Calculated properties

* MnNa2O8SrV2 (P21/c, no. 14), interstitial silicon atom: r2SCAN+U (remark: with one V atom pushed out of its site) lattice volume expansion due to a single silicon interstitial 8.9 Å³
* Al6CoGa2 (P-62m, no. 189), interstitial silicon atom: r2SCAN lattice volume expansion due to a single silicon interstitial 23.4 Å³, net spin moment change of the simulation cell after inserting one silicon atom 0.00 μ_B
* tetragonal Gd2Mo3O12, interstitial silicon atom: r2SCAN (remark: with one Mo atom pushed out of its site) lattice volume expansion due to a single silicon interstitial -24.6 Å³
* NRhTi3 (Cmcm, no. 63), interstitial silicon atom: r2SCAN lattice volume expansion due to a single silicon interstitial 17.8 Å³, net spin moment change of the simulation cell after inserting one silicon atom 0.00 μ_B
* perovskite O3RuY, interstitial silicon atom: r2SCAN lattice volume expansion due to a single silicon interstitial 13.1 Å³, net spin moment change of the simulation cell after inserting one silicon atom 0.00 μ_B
* La9Ni5O19 (Fmm2, no. 42), interstitial silicon atom: r2SCAN+U (remark: with one Ni atom pushed out of its site) lattice volume expansion due to a single silicon interstitial 8.4 Å³
* Zr2BN (Cmcm), interstitial Si: r2SCAN (remark: with one B atom pushed out of its site) lattice volume expansion due to a single silicon interstitial 17.5 Å³